{"compound": "Li6CoCl8", "space_group": "Fm-3m", "method": "r²SCAN+U", "remark": "without LO-TO splitting", "highest-frequency Γ mode without LO–TO splitting [cm-1]": 403}
{"compound": "rhombohedral Bi2FeCrO6 (bismuth iron chromium oxide)", "space_group": "#146", "method": "r²SCAN+U", "remark": "without LO-TO splitting", "highest-frequency Γ mode without LO–TO splitting [cm-1]": 674}
{"compound": "C15 CaPd2", "method": "r2SCAN meta-GGA", "remark": "without LO-TO splitting", "highest-frequency Γ mode without LO–TO splitting [cm-1]": 251}
{"compound": "orthorhombic magnesium chromium vanadium sulfide (MgCr2V2S8)", "space_group": "#44", "method": "r2SCAN meta-GGA", "remark": "without LO-TO splitting", "highest-frequency Γ mode without LO–TO splitting [cm-1]": 419}
{"compound": "Cu6Zn3As4S12", "space_group": "R3", "method": "r2SCAN meta-GGA", "remark": "without LO-TO splitting", "highest-frequency Γ mode without LO–TO splitting [cm-1]": 381}
{"compound": "cubic scandium molybdenum fluoride (ScMoF6)", "space_group": "#225", "method": "r²SCAN+U", "remark": "has imaginary modes; without LO-TO splitting", "highest-frequency Γ mode without LO–TO splitting [cm-1]": 654}
{"compound": "monoclinic AlPO4 (aluminum phosphate)", "space_group": "#4", "method": "r2SCAN meta-GGA", "remark": "without LO-TO splitting", "highest-frequency Γ mode without LO–TO splitting [cm-1]": 1264}
{"compound": "rhombohedral BaPd(PO4)2", "space_group": "#148", "method": "r2SCAN meta-GGA", "remark": "without LO-TO splitting", "highest-frequency Γ mode without LO–TO splitting [cm-1]": 1119}
{"compound": "orthorhombic nickel palladium oxide (Ni2PdO4)", "space_group": "#65", "method": "r²SCAN+U", "remark": "without LO-TO splitting", "highest-frequency Γ mode without LO–TO splitting [cm-1]": 608}
{"compound": "La2Zn2O5", "space_group": "Pnma", "method": "r2SCAN meta-GGA", "remark": "without LO-TO splitting", "highest-frequency Γ mode without LO–TO splitting [cm-1]": 613}
{"compound": "tetragonal cadmium antimonide (CdSb2)", "space_group": "#98", "method": "r²SCAN+rVV10", "remark": "without LO-TO splitting", "highest-frequency Γ mode without LO–TO splitting [cm-1]": 180}
{"compound": "monoclinic calcium lanthanum ruthenium oxide (CaLa2RuO6)", "space_group": "#14", "method": "r2SCAN meta-GGA", "remark": "without LO-TO splitting", "highest-frequency Γ mode without LO–TO splitting [cm-1]": 655}